Calculated properties

amorphous ternary oxide containing indium and zinc in a mole ratio of 1 to 1, metal with a share of the trapped electrons at an O vacancy (charge 0) by LAK on r2SCAN geometries (remark: such values missed their lab check, which had only other elements; a learned potential made the glass; some sites may ionize in a larger cell; some sites aren't minima in HSE06; some sites include a lasting rearrangement of the glass) → ¹¹⁵In NMR quadrupolar coupling magnitude abs(C_Q), averaged over 26 In sites 237 MHz, smallest absolute ¹¹⁵In quadrupole coupling constant C_Q among 26 sites where the atom is In 91 MHz, max. absolute ¹¹⁵In QCC (C_Q, 26 In sites) 420 MHz, variability (1 SD) in the magnitude of the ¹¹⁵In QCC (C_Q) across 26 In-occupied sites 83 MHz, unsigned ¹¹⁵In QCC (C_Q), avg. of the 10 sites with In–O CN of 3 266 MHz, unsigned ¹¹⁵In QCC (C_Q), avg. of the 10 sites with In–O CN of 4 240 MHz
amorphous In-Ga-Zn-O (In:Ga:Zn = 2:1:3), nearest metal to an H on metal at an O vacancy holding two H (charge 0) by HSE06 on r2SCAN geometries (remark: such values missed their lab check, which had only other elements; a learned potential made the glass) → ¹¹⁵In NMR quadrupolar coupling magnitude abs(C_Q), averaged over 7 In sites 245 MHz, smallest absolute ¹¹⁵In quadrupole coupling constant C_Q among 7 sites where the atom is In 117 MHz, max. absolute ¹¹⁵In QCC (C_Q, 7 In sites) 480 MHz, variability (1 SD) in the magnitude of the ¹¹⁵In QCC (C_Q) across 7 In-occupied sites 120 MHz, average of abs(C_Q) for indium-115 over the 3 sites where it is bound to 4 O and 1 H 332 MHz, average of abs(C_Q) for indium-115 over the 4 sites where it is bound to 5 O and 1 H 179 MHz